Task: estimate the r2SCAN result for a (11-20) slab of Cs₄CdAsP [R3m, No. 160] (15.5 Å film).
Answer: electron affinity 1.7 eV

Q: What does LDA give for a (1 0 0) slab of theta-Al₂O₃ (11.6 Å film)?
A: The electron affinity is 3.1 eV.
Measurements on Al2O3 (phase not stated) find an electron affinity of 1 eV.

Task: estimate the HSE06@PBE result for a (11-20) slab of Ba₂PCl [R-3m, No. 166] (6.8 Å film).
Answer: electron affinity 2.1 eV

Task: estimate the rSCAN result for a (0001) slab of A-type Sc₂O₃ (22.2 Å film).
Answer: electron affinity 3.1 eV